DFT results

DD-PBE0 on HSE06 geometries run on HfO2 in Pca21, C_O–N_O pair, charge 0, spin 1/2, on the O site with 4 Hf at a mean 2.18 Å and the O site with 4 Hf at a mean 2.18 Å, about C1 symmetry, nucleus: O with 3 Hf at 2.04 to 2.15 Å, 2.73 Å from the atom with the most spin (remark: the electron may be partly the host's own) finished: isotropic ¹⁷O hyperfine coupling a = -8.02 MHz, axial ¹⁷O hyperfine coupling b (A∥ = a + 2b) = -4.46 MHz, quadrupole coupling eQVzz/h of ¹⁷O = 1.71 MHz, net spin on the atom (in its Voronoi cell) = 0.031 electrons